SiH3SiH2 adsorbed on Si-terminated IrSi(011) (axes b < a < c) precovered with 4.4 PF3 per nm² (1.57 nm² cell) was studied in r²SCAN+rVV10//rev-vdW-DF2 (remark: the same calculation in rev-vdW-DF2 missed its lab check on clean surfaces; the surface itself rearranges; a bond is so stretched that an adsorbate may be little more than its pieces), where its E_f (vs. SiH4(g), H2(g)) equals -0.89 eV.
Within optB88-vdW//rev-vdW-DF2, Rh(cyclo[CCH2CH2CHCHCH2CH2CH]) on the Rh(100) surface (remark: the same calculation in rev-vdW-DF2 missed its lab check) is found to have a formation energy E_f with respect to solid rhodium and gaseous CH4 and H2 of 6.66 eV.
Al(CH3)2(ads) on Al3Sc(111) (Al/Sc-terminated, precovered with Cp at 3.0 × 10¹⁴ cm⁻²) (2.03 nm² cell) was studied in rev-vdW-DF2 (remark: this method missed its lab check on clean surfaces; the surface itself rearranges; may include a further rebuilding of the surface), where its formation energy E_f with respect to solid aluminum and gaseous CH4 and H2 equals 0.57 eV.
an O vacancy near the interface of amorphous La2O3 on amorphous HfO2 (5.2 Å into the amorphous HfO2 from interface 2, at a site bonded to 3 Hf, Fermi level at the VBM of amorphous La2O3, against O2 molecules) was studied in HISS (remark: one site in one model; includes a wider rearrangement of the stack; not converged with the cell's size; a lower structure may be missing; not checked against measurements), where its ΔE_f, charge state +2 equals -1.66 eV.
a missing Si atom close to the Si2N2O/Si(001) heterointerface (2.3 Å into the Si from interface 1, at a site bonded to 4 Si, Fermi level at the VBM of Si, against Si) was studied in HISS (remark: one site in one model; includes a wider rearrangement of the stack; not converged with the cell's size; not checked against measurements), where its ΔE_f, charge state +2 equals 2.34 eV.
Within HISS, an O vacancy holding one H in amorphous Sn-Zn oxide (Sn:Zn = 1:2) (mean over sites, Fermi level at the conduction band minimum, against ½O2 and ½H2) (remark: a learned potential made the glass; not checked against measurements) is found to have a ΔE_f (charge +1) of 3.81 eV.
Within rev-vdW-DF2, SiI2N(CH3)2 adsorbed on Mo/Si-terminated tetragonal MoSi2(110) (remark: this method missed its lab check; an adsorbate has partly split; some starts fell apart, so it may be short-lived) is found to have a formation energy with respect to gaseous CH4, NH3, SiH4, HI and H2 of -2.83 eV.
interstitial Cl in non-crystalline In-Ga oxide of metal ratio In:Ga = 1:1 (mean over sites, Fermi level at the conduction band minimum, against ½Cl2) was studied in HSE (remark: a learned potential made the glass; not checked against measurements), where its ΔE_f (charge -1) equals -0.45 eV.
oxygen interstitial near the heterointerface of an amorphous Al2O3 film on amorphous InGaZnO4 (0.9 Å into the amorphous Al2O3 from interface 2, bonded to 2 O at charge +2, bonded to 3 Al at charge -2, Fermi level at the VBM of amorphous InGaZnO4, against O2 molecules) was studied in HSE (remark: one site in one model; not converged with the cell's size; not checked against measurements), where its ΔE_f, charge state 0 equals 1.02 eV.
H* on Si-terminated NiSi2(111) pre-covered with 15.6 Si nm⁻² (1.15 nm² cell) was studied in r²SCAN+rVV10//rev-vdW-DF2 (remark: the same calculation in rev-vdW-DF2 missed its lab check on clean surfaces), where its formation energy referenced to gas-phase H2 equals -0.18 eV and its shift in adsorption energy vs. the clean surface (positive if weaker) equals 0.23 eV.
Within r²SCAN+rVV10//rev-vdW-DF2, Rh(CO) adsorbed on silicon-terminated RhSi(011) with the MnP structure (lattice axes b < a < c) and a precoverage of 2.5 Cl per nm² (1.58 nm² cell) (remark: the same calculation in rev-vdW-DF2 missed its lab check on clean surfaces) is found to have an energy of formation from Rh(s), CH4(g), H2O(g) and H2(g) of 1.45 eV and a shift in adsorption energy vs. the clean surface (positive if weaker) of -0.09 eV.
interstitial Ge near the interface of HfO2/SiO2 on Si0.75Ge0.25(001) strained to Si (1.4 Å into the amorphous SiO2 from interface 4, the lower (001) face of Si0.75Ge0.25 against SiO2, bonded to 3 O at charge +2, bonded to 1 H + 1 O + 2 Si at charge 0, Fermi level at the VBM of Si0.75Ge0.25, against Ge) was studied in HISS (remark: one site in one model; its depth differs with its charge; not checked against measurements), where its ΔE_f, charge state +1 equals 2.68 eV.
hydrogen interstitial near the heterointerface of an amorphous Al2O3 film on amorphous SiO2 (1.5 Å into the amorphous Al2O3 from interface 1, bonded to 1 O at charge +1, bonded to 2 Al at charge -1, Fermi level at the VBM of amorphous Al2O3, against H2 molecules) was studied in HISS (remark: one site in one model; its depth differs with its charge; not checked against measurements), where its ΔE_f, charge state +1 equals -3.78 eV and its ΔE_f, charge state -1 equals 5.18 eV.
Hf(cyclo[CCHCHCHCH])(CH3)2Cp adsorbed on Si-terminated HfSi(210) (axes b < c < a) was studied in rev-vdW-DF2 (remark: this method missed its lab check; an adsorbate's ring lies on the surface, and has nearly left its metal), where its formation energy E_f with respect to solid hafnium and gaseous CH4 and H2 equals 9.36 eV.
Within optB88-vdW//rev-vdW-DF2, AlH(N(CH3)2) adsorbed on Al/Cu-terminated η2-CuAl(001) (axes b < c < a) (remark: the same calculation in rev-vdW-DF2 missed its lab check) is found to have an energy of formation from Al(s), CH4(g), NH3(g) and H2(g) of -0.09 eV.
adsorbed atomic H on the Al-terminated (001) surface of θ-phase CuAl2 with a preadsorbed I coverage of 7.5 nm⁻² (1.46 nm² cell) was studied in optB88-vdW//rev-vdW-DF2 (remark: the same calculation in rev-vdW-DF2 missed its lab check on clean surfaces; the surface itself rearranges; may include a further rebuilding of the surface), where its formation energy referenced to gas-phase H2 equals 0.11 eV and its shift in adsorption energy vs. the clean surface (positive if weaker) equals 0.25 eV.
Within r²SCAN+rVV10//rev-vdW-DF2, Ir(100) with adsorbed CHCHCHCHCHCH (remark: the same calculation in rev-vdW-DF2 missed its lab check) is found to have an E_f (vs. CH4(g), H2(g)) of 3.88 eV.
Within HSE, interstitial O near the interface of amorphous Al2O3 on amorphous In3GaZn2O8 (1.3 Å into the amorphous Al2O3 from interface 1, bonded to 2 O at charge +2, bonded to 3 Al at charge -2, Fermi level at the VBM of amorphous In3GaZn2O8, against O2 molecules) (remark: one site in one model; includes a wider rearrangement of the stack; not checked against measurements) is found to have a ΔE_f, charge state +1 of 0.15 eV.
Al(iPr-amd)(CH3) adsorbed on Al-terminated Ni2Al3(10-11) (iPr-amd: N,N'-diisopropylacetamidinate) was studied in r²SCAN+rVV10//rev-vdW-DF2 (remark: the same calculation in rev-vdW-DF2 missed its lab check), where its energy of formation from Al(s), CH4(g), NH3(g) and H2(g) equals 5.10 eV.
Within RPBE//rev-vdW-DF2, Ni(CH3N(CH3)CH2C(CH3)O) adsorbed on Al-terminated NiAl(100) (remark: the same calculation in rev-vdW-DF2 missed its lab check) is found to have a formation energy w.r.t. Ni(s) + CH4(g) + H2O(g) + NH3(g) + H2(g) of 4.49 eV.
CH3O on the (110) surface of molybdenum precovered with 12.5 CO species per nm² (1.12 nm² cell) was studied in rev-vdW-DF2 (remark: this method missed its lab check on clean surfaces), where its formation energy (gas-phase references: CH4, H2O, H2) equals 0.17 eV and its shift in adsorption energy vs. the clean surface (positive if weaker) equals 0.71 eV.
O-site N near the a-HfO2/a-SiO2 interface (1.3 Å into the amorphous HfO2 from interface 1, at a site bonded to 3 Hf, Fermi level at the VBM of amorphous HfO2, against N2 molecules and O2 molecules) was studied in HISS (remark: one site in one model; not checked against measurements), where its ΔE_f, charge state 0 equals 5.47 eV and its ΔE_f, charge state -1 equals 8.09 eV.
F on O's site in amorphous InGaZnO4 of low density (5.24 g/cm³) (mean over 3 sites with 1 In + 2 Zn around the defect's anion, Fermi level at the conduction band minimum, against ½F2 and ½O2) was studied in HSE (remark: a learned potential made the glass; not checked against measurements), where its ΔE_f (charge +1) equals -1.00 eV.
interstitial H near the interface of amorphous Al2O3 on monolayer WSe2 (0.4 Å into the monolayer WSe2 from interface 2, bonded to 1 O at charge +1, bonded to 1 Al at charge -1, Fermi level at the VBM of monolayer WSe2, against H2 molecules) was studied in HSE06+D3(BJ) (remark: one site in one model; includes a wider rearrangement of the stack; not converged with the cell's size; its depth differs with its charge; not checked against measurements), where its ΔE_f, charge state +1 equals -0.75 eV.